{"compound": "Pb5GaMn6Zr", "space_group": "P-6m2, #187", "method": "PBEsol+SOC", "remark": "not the ground state", "magnetization M [μB/atom]": 1.46}
{"compound": "Fe7Rh", "space_group": "Fm-3m, #225", "system": "cell parameters taken from RhNi7", "method": "DFT (r2SCAN)", "magnetization M [μB/atom]": 2.48}
{"compound": "MnSrSb2", "space_group": "P4/nmm, #129", "system": "(001) plane strained biaxially by +1.5%, remaining dimensions unchanged", "method": "HISS", "magnetization M [μB/atom]": 0.00}
{"compound": "FeLaO3", "space_group": "R-3c, #167", "system": "↑↑ spin arrangement", "method": "HSEsol", "magnetization M [μB/atom]": 1.00, "experiment": "FeLaO3 (orthorhombic perovskite, Pnma): saturation moment per atom = 0.0088 μB (single crystal, in a saturating field, weak ferromagnetic moment of canted antiferromagnet)"}
{"compound": "CuRh5Fe2", "space_group": "I4/mmm, #139", "method": "DFT (r2SCAN)", "magnetization M [μB/atom]": 0.00}
{"compound": "Fe2Se3", "space_group": "R-3, #148", "system": "ferromagnetic", "method": "DFT (PBEsol)", "magnetization M [μB/atom]": 0.38}
{"compound": "GaMnCu2", "space_group": "Fm-3m, #225", "system": "↑↑ spin arrangement", "method": "DFT (PBEsol)", "remark": "doubtful", "magnetization M [μB/atom]": 0.82}
{"compound": "Co8AgNiPt2", "space_group": "P2/m, #10", "system": "-1% [010] uniaxial strain", "method": "hybrid DFT (HSE06)", "magnetization M [μB/atom]": 1.52}
{"compound": "Fe2Co3Ge", "space_group": "C2/m", "method": "DFT (PBEsol)", "magnetization M [μB/atom]": 1.52}
{"compound": "Ga2AgPt4Fe", "space_group": "P4/mmm, #123", "method": "DFT-LDA", "remark": "not the ground state", "magnetization M [μB/atom]": 0.42}
{"compound": "Ni2Mn3RhFe2", "space_group": "R3m, #160", "method": "DFT (r2SCAN)", "magnetization M [μB/atom]": 2.34}
{"compound": "Ir4Fe", "space_group": "C2/m, #12", "system": "-3% (001) biaxial strain", "method": "optB88-vdW", "magnetization M [μB/atom]": 0.00}